Simulation summary

Calculations on GaTi3C (space group P4/mbm) with DFT (r2SCAN) yield an intraband plasma frequency of 2.75 eV, a Fermi velocity v_F (rms) of 2.80 ×10⁵ m/s, a bulk resistivity × electron mean free path of 18.7 ×10⁻¹⁶ Ω m², a plasma frequency along the direction where it is lowest of 2.69 eV, a highest plasma frequency ω_p in any direction of 2.87 eV and a ρλ along the most favorable axis of 16.6 ×10⁻¹⁶ Ω m².